DFT results

| Compound | Space group | Case | Functional | Remark | Result |
|---|---|---|---|---|---|
| Li2CaZrAs4 | P4mm | - | MACE-MPA-0 (machine-learned potential) | - | average volume per atom 19.2 Å³ per atom |
| GaInCr2O8 | P-3m1 | - | r2SCAN meta-GGA | - | softest optical mode frequency at q = 0 (negative if unstable) -58.04 cm-1 |
| Ni3CuInBi | P-6m2 | - | PET-OMat-S (machine-learned potential) | without LO-TO splitting | top zone-centre optical mode 204 cm-1 |
| Zr2VCo2Cu | C2/m, no. 12 | - | DFT (PBEsol) | - | average volume per atom 14.2 Å³ per atom |
| TiTa2Ge6 | C222 | - | revTPSS | - | calculated band-gap energy 0.00 eV |
| Cr3Te2Se2 | C2/m | no spin | HSE06 hybrid DFT | - | calculated band-gap energy 0.00 eV |
| alpha-oxygen | C2/m, no. 12 | P = 4.5 GPa | mTASK | - | maximum local spin moment 0.849 μ_B |
| TiNb6In | Amm2, no. 38 | P = 1.5 GPa | r2SCAN meta-GGA | - | d_max from Ti to its first coordination shell 3.447 angstrom; (V − V0)/V0 -0.953 % |
| FePtAuCu | I-4m2, no. 119 | - | MACE-MPA-0 (machine-learned potential) | without LO-TO splitting | top zone-centre optical mode 201 cm-1 |
| GaBN2 | R3m, no. 160 | - | DFT (PBEsol) | - | cell length a 2.881 angstrom; c-axis length 14.29 angstrom; mass density 5.264 g/cm^3; mean nearest-neighbour distance 1.649 angstrom |
| Pt3RuNi4 | Pmm2, no. 25 | - | HSE06 hybrid DFT | doubtful | formation energy per atom -0.11 eV/atom |
| CrFe2Cu | I4/mmm | - | r2SCAN meta-GGA | doubtful | polycrystalline longitudinal elastic wave velocity vl 5.577 km s⁻¹; polycrystalline transverse sound velocity 3.199 km s⁻¹; Debye temperature from elastic wave velocities 460.7 K |
| ScCrW4 | Cm, no. 8 | P = 3 GPa | r2SCAN+rVV10 | - | average volume per atom 15.5 Å³ per atom |
| Ba2IrZnS6 | Fm-3m | - | DFT (PBEsol) | - | average volume per atom 21.5 Å³ per atom |
| Pb2Hg2SSe3 | R3m, no. 160 | - | HSE06 hybrid DFT | - | formation energy per atom -0.33 eV/atom |
| Fr3Rb2AgSbP | R3m, no. 160 | - | DFT (PBEsol) | - | formation energy per atom -0.27 eV/atom |